First-principles data

AM05 gives SrCaPtAg (C2, monoclinic) a density of electronic states g(E) within roughly 0.4 eV on either side of the Fermi level of 0.420 states/eV per atom. DFT (r2SCAN) gives SrMnIrAs2 (F222, orthorhombic) a density of electronic states g(E) within roughly 0.4 eV on either side of the Fermi level of 0.446 states/eV per atom, an arithmetic mean of the Voigt and Reuss shear moduli of 25.51 GPa, a polycrystalline Young's modulus (Hill) of 68.47 GPa, a highest zone-center phonon frequency of the computed cell of 255.8 cm-1, a largest atomic spin magnetic moment of 3.588 Bohr magnetons and an isotropic Poisson ratio (VRH) of 0.342. DFT (r2SCAN) gives LaAl (P2_1/m, monoclinic) a density of electronic states g(E) within roughly 0.4 eV on either side of the Fermi level of 1.008 states/eV per atom and a highest zone-center phonon frequency of the computed cell of 320.0 cm-1. mBEEF gives SrMgPdSn2 (F222, orthorhombic) a density of electronic states g(E) within roughly 0.4 eV on either side of the Fermi level of 0.416 states/eV per atom. optB88-vdW gives Sn2SiGe2 (R3m) a density of electronic states g(E) within roughly 0.4 eV on either side of the Fermi level of 0.061 states/eV per atom. DFT (r2SCAN) gives Zr4V3CrGe4 (C2/m, monoclinic) a density of electronic states g(E) within roughly 0.4 eV on either side of the Fermi level of 0.477 states/eV per atom. hybrid DFT (HSE06) gives Sc6IrRuPt4 (C2/m, monoclinic) (remark: doubtful: the cells may differ in a second way, such as a distortion that only some of them made, so their differences needn't come from the stated change) a density of electronic states g(E) within roughly 0.4 eV on either side of the Fermi level of 0.405 states/eV per atom and a ΔH_mix relative to Sc3RuPt2 (P-3m1) and Sc3IrPt2 (P-3m1) of 1.365 meV/atom. r2SCAN+SOC predicts that Ca4Au4BiSb3 (P-43m, cubic) has a density of electronic states g(E) within roughly 0.4 eV on either side of the Fermi level of 0.086 states/eV per atom.